Calculated properties

An O atom (of a hydroxyl; neighbours Ga at 1.97 Å (which has 4 O), Zn at 2.00 Å (4 O), Zn at 2.08 Å (4 O); H at 1.013 Å; 1.01 Å from the defect) at interstitial H (charge +1; as a hydroxyl; nearest metals Ga at 2.5 Å, Zn at 2.6 Å, Zn at 2.6 Å, Zn at 2.7 Å and Zn at 2.7 Å) in amorphous indium gallium zinc oxide with an atomic ratio of In:Ga:Zn = 1:3:2 was studied in LAK ΔSCF on r2SCAN geometries (remark: a learned potential made the glass; without the cell's charged background, about 0.2 eV higher per unit of positive charge), where its core-level O 1s binding-energy shift (relative to its element's mean in the defect-free film) equals 1.74 eV.
Within PBEsol (partly with r2SCAN force constants) + T-matrix and Boltzmann transport, F on P's site in zinc-blende InP [F-43m] (charge +2, F relaxed off the site, no free-carrier scattering, 1e20 defects/cm³) (remark: the same calculation in r2SCAN missed its lab check on dopants that give free carriers; rough, as an atom is too loosely held to be harmonic) is found to have a mean phonon-defect scattering rate from the mass change alone (0.5 THz) of 0.00064 ns⁻¹, a mean phonon-defect scattering rate from the mass change alone (1 THz) of 0.013 ns⁻¹, a mean phonon-defect scattering rate from the mass change alone (1.5 THz) of 0.14 ns⁻¹, a mean phonon-defect scattering rate from the mass change alone (2 THz) of 0.53 ns⁻¹ and a mean phonon-defect scattering rate from the mass change alone (3 THz) of 0.071 ns⁻¹.
Within PBEsol on rescaled r2SCAN geometries, I at a vacancy trap site in cubic rhodium (Rh) [Fm-3m] (I coordinated by 12 Rh, vacancy formation energy included, I from HI releasing H₂) (remark: not checked against measurements) is found to have a solution energy (without zero-point energy) of 2.26 eV and a solution energy (with zero-point energy from r2SCAN) of 2.27 eV.
V_O defect in the interface region of Al₂O₃ on GaN(0001) (GaN(0001)/a-Al₂O₃, Ga face, interface 1, 2.7 Å into a-Al₂O₃, site coordinated by 3 Al) was studied in HISS (remark: one site in one model; one charge is only metastable; includes a wider rearrangement of the stack; the carrier is trapped on other atoms nearby; not converged with the cell's size; a lower structure may be missing; the same calculation in HSE06 missed its lab check), where its transition level above valence band of GaN (+2/+1) equals 4.69 eV.
An O atom (bonded to 2 Al at 1.79 to 1.89 Å and 1 Zn at 1.90 Å; 2.9 Å from the defect's centre; 0.1 Å into the amorphous InGaZn4O7 from the interface) at C on O's site with added H (charge +3; 1.8 Å into the amorphous InGaZn4O7 from the interface) in a stack of a-Al₂O₃-coated a-InGaZn₄O₇ was studied in DFT-HSE06 (remark: one small model of the interface; includes a wider rearrangement of the stack; a lower structure may be missing), where its intrinsic-atomic-orbital (IAO) charge of O (ground state) equals -1.01 e.
An O atom (bonded to 3 In and 1 Zn; 3.98 Å from the defect) at an O vacancy holding two H (charge +2; as one H on metal and a hydroxyl; the missing O was bonded to 2 In, 1 Ga and 1 Zn; nearest metals In at 2.0 Å, In at 2.2 Å, Ga at 2.2 Å, Zn at 2.9 Å and Ga at 3.4 Å) in amorphous indium gallium zinc oxide with an atomic ratio of In:Ga:Zn = 3:1:2 was studied in LAK on r2SCAN geometries (remark: such values missed their lab check; a learned potential made the glass), where its quadrupole coupling C_Q of ¹⁷O equals 1.35 MHz.
Within RPBE, O at the Σ3 (111)[1-10] symmetric tilt grain boundary in bcc W (one solute atom per 0.70 nm²) (remark: the same calculation in r2SCAN missed its lab check) is found to have a segregation energy from an interstitial site in bulk W (negative if bound) (most stable site) of -2.97 eV.
The etch step (*O)3SiF + HF(g) → (*O)2SiF2 + *OH (HF breaking the Si-O back bond) on a-SiO₂ with a free-OH surface coverage of 1.4 groups/nm² (Si center, neighbors before reaction F (1.58 Å), O (1.62 Å), O (1.64 Å) and O (1.66 Å), scission of the 1.66 Å bond, 1.45 nm² cell) was studied in HSE06-D3(BJ)//r2SCAN+rVV10 with a ωB97M-V cluster correction (remark: not checked against measurements; one patch of a glass that a learned potential made; one site of one small amorphous model; the surface is metastable, as it has a lower form), where its adsorption energy before reaction (negative if bound) equals -0.40 eV and its reaction energy (from the separated reactants to the product) equals -1.87 eV.
Within B2GP-PLYP-D3(BJ)//ωB97X-D3(BJ), gaseous Zr(OiPr)⁺ (triplet, cation of: isopropoxozirconium) (remark: the singlet is spin-contaminated, so the true gap is probably about twice this) is found to have an electronic energy of the singlet relative to the triplet of 0.21 eV.
Within DFT (LDA), LaLuO₃ (perovskite) (single-domain P21/m film, (001) orientation, biaxial strain of -1%, a ≤ b in pseudocubic notation, fixed cell at 0 K) (remark: not checked against measurements) is found to have a mean static permittivity of 28.8, a static permittivity normal to the film of 28.7, a static permittivity along a of 24.5, a static permittivity along b of 33.4 and a static permittivity along c of 28.6.
Within DFT-HSE06, vanadium in an interstitial position in diamond cubic silicon [Fd-3m] (charge 0, spin 5/2, about Td symmetry, nucleus: V with 10 Si at 2.49 to 2.73 Å, part of the defect and with the most spin) (remark: not checked against measurements; the ground state is unsure) is found to have a quadrupole coupling eQVzz/h of ⁵¹V of 0.00 MHz.
Within DFT-PBEsol, randomly placed interstitial B atoms in Al [Fm-3m] (5.8 per 100 lattice sites) is found to have a density of states at the Fermi level of 0.39 states/(eV atom).
a hexagonal wurtzite Al₀.₆₇Sc₀.₃₃N(0001) slab between the C-terminated (111) surfaces of two TaC electrodes shorted together (ferroelectric: 8 cation layers, single domain, ordering: zigzag minority-cation chains, electrodes: rock-salt TaC strained to the ferroelectric, interfaces: abrupt) was studied in PBEsol on r2SCAN+rVV10 geometries (remark: the same calculation in HSE06 missed its lab check), where its electron barrier (interface that the polarization points away from) equals 1.45 eV, its electron barrier (interface that the polarization points toward) equals 1.83 eV, its hole barrier (interface that the polarization points away from) equals 1.43 eV and its hole barrier (interface that the polarization points toward) equals 1.06 eV.
Within r2SCAN+rVV10 on rev-vdW-DF2 geometries, an ordered monolayer of the thiol C18H38S (R-SH → RS* + ½ H2, R = octadecyl) on bare TiN(100) (4.48 molecules per nm², 2 per cell) (remark: not checked against measurements) is found to have a reaction energy per molecule (from the uncoated surface and the gas, negative if favourable) of -2.86 eV and a work function of the uncoated surface of 2.78 eV.
Sn on Zn's site in wurtzite ZnO [P63mc] (charge +2, atom: O with 1 Sn at 1.97 Å and 3 Zn at 2.07 to 2.09 Å, 2.0 Å from the defect) was studied in PBEsol ΔSCF on r2SCAN geometries (remark: such values missed their lab check), where its core-level O 1s binding-energy shift (relative to the perfect crystal) equals 1.63 eV.
Within r2SCAN+rVV10 on rescaled rev-vdW-DF2 geometries, outward hopping of N at the Al termination of Al₃Ta(110) (1.4 nitrogen atoms per square nanometer, reaching the best surface site from the best buried site no deeper than 2.15 Å) (remark: not checked against measurements; a lower route may have been missed) is found to have an overall barrier (without zero-point energy) of 0.81 eV.
a single O atom inserted into amorphous Ti₃₇Al₂₇C₃₆ (results from individual cells averaged) was studied in DFT-r2SCAN (remark: not checked against measurements; the glass itself settled at a site, which makes this unsure; a site's energy may be too low, if the glass itself settled; a most stable site has a host atom moved to another place, and a lower one may have been missed; a learned potential made the glass), where its zero-point correction to the solution energy at the most stable site (from triplet O2 gas) equals 0.04 eV and its zero-point correction to the activation energy of diffusion equals -0.02 eV.
Within scalar-relativistic LDA, the C–In pair (neutral atoms, isolated) (energies in the center-of-mass system, classical scattering by the repulsive branch of the lowest state identified) (remark: not checked against measurements) is found to have a momentum-transfer cross section (at 100 eV) of 2.64 Å², a momentum-transfer cross section (at 300 eV) of 1.52 Å², a momentum-transfer cross section (at 1000 eV) of 0.744 Å² and a momentum-transfer cross section (at 3000 eV) of 0.324 Å².
Within r2SCAN + a Boltzmann size-effect model, Heusler LuCu₂In (single-crystalline, (001) top surface, in-plane current with I ⟂ [110], specularity parameter p = 0 at all surfaces) (remark: not checked against measurements; its bulk resistivity comes from a calculation that missed its lab check) is found to have a thin-film resistivity at 295 K (5 nm thick) of 24.5 μΩ cm, a thin-film resistivity at 295 K (10 nm thick) of 19.4 μΩ cm and a thin-film resistivity at 295 K (20 nm thick) of 16.6 μΩ cm.
the second intermediate in the aqueous cleavage of the Si-O bond of Si(OSiH3)F2-OSiH3 (a cluster model of SiO2) by water (3 further explicit waters, in pure water, associative path; at this point: adduct) was studied in ωB97M-V/SMD//B3LYP-D4, where its Si-O Wiberg bond order (bond to the leaving group) equals 0.65, its intrinsic atomic orbital charge on the central Si equals 1.94 e and its intrinsic atomic orbital charge on the leaving O equals -1.01 e.
Within PBEsol ΔSCF on r2SCAN+rVV10 geometries, an N atom (bonded to O, and to 2 Ni and Al of the surface) of intact adsorbed NO on bare NiAl(110) (coverage 1.08 per nm²) (remark: its lab check passed, but had no case like this) is found to have a core-level N 1s binding energy (from the Fermi level, calibrated to one measured line) of 398.77 eV.
the aqueous conversion of [Y(OH)(H2O)7]²⁺ (dodecahedral, singlet) to [Y(OH)(H2O)5]²⁺ (octahedral, singlet) (balancing H2O in the liquid state) was studied in r2SCAN-D4/SMD//B3LYP-D4 with no outer waters (remark: not checked against measurements), where its standard Gibbs energy change at 25 °C equals 13.3 kJ/mol.
a shorted FeCAP made of (111)-oriented Pca21 Hf₀.₅Zr₀.₅O₂ and Ru(0001) electrodes (6 cation planes thick, ordered alloy, at -1% biaxial strain, hcp Ru strained to fit the film, abrupt single-domain model, polarization counted from cubic fluorite, at the interface that the polarization points away from) was studied in r2SCAN+rVV10 (remark: not checked against measurements), where its areal density of contacts from the film's Hf to the electrode's Ru equals 15.8 per nm², its shortest length of contacts from the film's Hf to the electrode's Ru equals 3.04 Å and its mean length of contacts from the film's Hf to the electrode's Ru equals 3.45 Å.
Within DFT-r2SCAN, a Zn atom (bonded to 4 O at 1.89 to 2.11 Å) in amorphous indium zinc oxide with an atomic In:Zn ratio of 1:2 (defect-free quenched configuration #2) (remark: such values missed their lab check; a learned potential made the glass) is found to have a quadrupole coupling C_Q of ⁶⁷Zn of 28.3 MHz and a field-gradient asymmetry η of 0.50.
The reaction SiH3Cl(g) → SiH3* + Cl* (dissociative adsorption) at two neighbouring top atoms (bare Si and bare Si) on otherwise H-saturated 4H-SiC(0001) (0.98 nm² surface cell) was studied in r2SCAN+rVV10 (remark: its electronic state is in doubt), where its Si-Si distance at the transition state (a bond that the reaction forms) equals 3.60 Å, its Cl-Si distance at the transition state (a bond that the reaction forms) equals 2.86 Å, its Si-Cl distance at the transition state (a bond that the reaction breaks) equals 2.09 Å and its lower bound on the transition state's imaginary frequency equals 186 cm-1.
Within DFT-PBEsol, the silicon vacancy defect on the (112)-oriented surface of ThSi₂-type LaSi₂ terminated by Si atoms (unreconstructed surface, lowest-energy termination) (remark: the same calculation in r2SCAN missed its lab check on pure metals' adatoms; this ideal face wouldn't be stable in equilibrium) is found to have a migration barrier (across [-110]) of 1.09 eV and an activation energy of diffusion, formation plus migration (across [-110], stoichiometric crystal at 300 °C) of 2.12 eV.
Within DFT-r2SCAN, a Zn atom (neighbours O at 1.92, 1.97 and 2.00 Å; nearest metal Zn at 2.49 Å; 2.06 Å from the defect) with the most spin in its sphere at an O vacancy (charge +1; the missing O was bonded to 1 In and 3 Zn; nearest metals Zn at 1.6 Å, In at 2.1 Å, Zn at 2.1 Å, Zn at 2.5 Å and Zn at 3.1 Å) in amorphous indium zinc oxide with an atomic In:Zn ratio of 1:3 (remark: a learned potential made the glass; it may ionize in a larger cell; this form is never the stable one in HSE06) is found to have a net s spin on the atom (in its PAW sphere) of 0.047 electrons, a net p spin on the atom (in its PAW sphere) of 0.046 electrons and a net d spin on the atom (in its PAW sphere) of 0.007 electrons.
the gas-phase dissociative ionization e⁻ + Ru(C6H6)(chd) → Ru(chd) + C6H6⁺ + 2 e⁻ (chd: 1,3-cyclohexadiene) was studied in B2GP-PLYP-D3(BJ)//ωB97X-D3(BJ) (remark: not checked against measurements), where its thermochemical threshold energy at 0 K equals 12.63 eV.
Within CCSD(T)//ωB97X-D3(BJ), the process GaHF₂(g) + e⁻ → GaHF(g) + F⁺(g) + 2e⁻ (remark: not checked against measurements) is found to have a thermochemical threshold energy at 0 K of 22.87 eV.
An In atom (with a share of the trapped electrons; neighbours O at 2.11, 2.21 and 2.39 Å; nearest metal Ga at 2.97 Å; 1.5 Å from the defect) at an O vacancy (charge 0; the missing O was bonded to 1 In, 1 Ga and 2 Zn; nearest metals In at 1.5 Å, Ga at 1.8 Å, Zn at 2.2 Å, Zn at 2.7 Å and Ga at 3.5 Å) in amorphous InGaZnO4 (cooled at 3 K/ps) was studied in DFT-r2SCAN (remark: a learned potential made the glass; includes a lasting rearrangement of the glass), where its gain of s electrons in the atom's sphere (relative to the same atom without the defect) equals 0.23.
Within rev-vdW-DF2, one Cu atom filling a single Ni vacancy 3.8 Å beneath the Si-terminated (111) facet of NiSi₂ is found to have a height of Cu above the clean surface's top atoms of -3.78 Å, a displacement of Cu from the lattice site of 0.03 Å, a distance from Cu to the nearest Si of 2.40 Å, a Bader charge of Cu of -0.60 e and a largest displacement of a host atom of 0.08 Å.
Within r2SCAN on HSE06 geometries, the N(O) defect in monoclinic zirconia (charge +2, spin 1/2, on the O site with 3 Zr at a mean 2.09 Å, about C1 symmetry, nucleus: O with 4 Zr at 2.14 to 2.29 Å, 2.62 Å from the atom with the most spin) is found to have a quadrupole coupling eQVzz/h of ¹⁷O of -0.83 MHz and a net spin on the atom (in its Voronoi cell) of 0.012 electrons.